Within optB86b-vdW, BiZn(OH)Te2·5H2O (Cm) is found to have a density of 3.63 g cm⁻³ and a formation energy ΔE$_{cp}$ relative to the most competing phases of 34 meV atom⁻¹.